DFT results

| Crystal | Space group | Theory | Result |
|---|---|---|---|
| CsAgCdSe2 | I-4m2 | mBJ | reflectance at 589 nm 18.14 %; refractive index at 589 nm 2.474; extinction coefficient at 589 nm 0.139; refractive index at 193 nm 2.288; extinction coefficient at 193 nm 1.977 |
| W2Ru5Ni | Amm2 | DFT-HSE06 | density of states within about 0.2 eV of the Fermi level 0.420 states/eV per atom |